When trigonal Y2HfP3 [P-3m1, trigonal] is calculated with PET-OMAD-S (machine-learned potential), the formation energy per atom is -1.6 eV per atom. We ran r²SCAN on trigonal Si3C [P3m1, trigonal] (at 15 GPa) (remark: doubtful) and found that its a-axis length is 3.203 angstrom, its unit cell dimension c is 5.861 angstrom and its volume change is -11.53 %. We ran SevenNet-l3i5 (machine-learned potential) on orthorhombic BaAu2Si [Pmmn, orthorhombic] and found that its bulk modulus B0 is 49 GPa. When tetragonal Be4CdTe5 [I-4m2, tetragonal] is calculated with r²SCAN, the atomic volume is 25 Å³ per atom. We ran LC-ωPBE on zinc-blende CdTe [F-43m, cubic] (+2% biaxial strain in the (111) plane, other dimensions held) and found that its theoretical band-gap energy is 5.8 eV. Experimentally, unstrained CdTe (F-43m) has a band gap of 1.56 eV (bulk). When Fr2Ga2Sb2O [C2/m] is calculated with rVV10, the theoretical band-gap energy is 0.2 eV. We ran GGA-PBEsol on SrPtCuZn [R3m] (+2.4% uniaxial strain along [1-100]) and found that its atomic volume is 21 Å³ per atom. We ran MACE-MPA-0 (machine-learned potential) on orthorhombic ordered In0.25Ga0.75Sb0.75As0.25 [Pmm2, orthorhombic] (remark: without LO-TO splitting) and found that its highest-frequency Γ mode without LO–TO splitting is 218 cm⁻¹.